| Compound | Space group | Functional | Result |
|---|---|---|---|
| BaHg(SeO$_{4}$)$_{2}$ | R$\bar{3}$ | r2SCAN | average Bader volume of Ba 24.1 Å³; average Bader volume of Hg 18.1 Å³; average Bader volume of Se 8.4 Å³; average Bader volume of O 15.1 Å³ |
| C16H12F4N2O3S | P-1 | r²SCAN+rVV10 | number of electrons in occupied 2p states per C atom 2.6; barycentre of the filled part of the C 2p band referenced to the valence band edge E$_{v}$ -5.00 eV; number of electrons in occupied 1s states per H atom 0.6; barycentre of the filled part of the H 1s band referenced to the valence band edge E$_{v}$ -6.00 eV; number of electrons in occupied 2p states per O atom 4.7; barycentre of the filled part of the O 2p band referenced to the valence band edge E$_{v}$ -3.26 eV |
| Ba$_{2}$CePuO$_{6}$ | P2$_{1}$/c | r²SCAN shifted to the HSE06 gap | n(0) 2.06; electronic contribution to the dielectric constant 4.26; real part of the complex refractive index at 589 nm 2.13; zero-frequency electronic birefringence Δn(0) 0.039; Δn(589 nm) 0.047; Abbe number V$_{d}$ 18 |
| Ba$_{3}$Ga$_{3}$N$_{5}$ | P$\bar{1}$ | r²SCAN shifted to the HSE06 gap | refractive index at 589 nm in a direction 37° from the b axis 2.52; refractive index at 589 nm in a direction 46° from the a axis 2.58; n(589 nm) at 33° from c 2.65 |